Simulation summary

Ta2Co12AlGa [I4/mmm, tetragonal]
functional: AM05
remark: doubtful: it includes the strain energy of another functional's geometry
TaCo6Ga–TaCo6Al mixing energy (P4/mmm endmembers as reference): 0.397 meV/atom